Computed values

crystal	system	method	remark	binding energy (positive if bound) relative to interstitial H 5.7 Å into the amorphous Si3N4 (Fermi level at the CBM of Al0.25Ga0.75N) [eV]
•N≡Si2Ga dangling bond with an added H, near the interface of Si3N4 on polar-face Al0.25Ga0.75N	within amorphous Si3N4, 1.3 Å from interface 1 (Al0.25Ga0.75N (0001), metal face, against Si3N4)	HSE06	one site in one model; a lower structure may be missing; the defect moves or rebonds away from this site; not checked against measurements	-1.17